1. La3YAl4O12 [Im-3m, #229]: MACE-MPA-0+D3(BJ) (machine-learned potential) (remark: doubtful: the cell and its end members may not have kept one structure) excess enthalpy over a mechanical mixture of Pm-3m LaAlO3 and Pm-3m YAlO3 2.419 meV per atom
2. LaY3Al4O12 [Im-3m, #229]: PBE (remark: doubtful: the cell and its end members may not have kept one structure) excess enthalpy over a mechanical mixture of Pm-3m LaAlO3 and Pm-3m YAlO3 2.974 meV per atom
3. LaYAl2O6 [P4/mmm, #123]: MACE-MPA-0+D3(BJ) (machine-learned potential) excess enthalpy over a mechanical mixture of Pm-3m LaAlO3 and Pm-3m YAlO3 3.235 meV per atom